Simulation summary

Cu2ZnSiS4 (Pmn2_1, orthorhombic) (+1.5% biaxial (001) strain at constant perpendicular cell length) was studied in HSE06, where its calculated energy gap equals 2.55 eV. When unstrained Cu2ZnSiS4 (wurtz-stannite, Pmn21) is measured, the band gap is 2.97 eV (300 K, indirect).
Within HSE06, MgCN2 (P63/mmc) (+6.75% shear strain between [1-100] and [0001]) is found to have a calculated energy gap of 5.06 eV.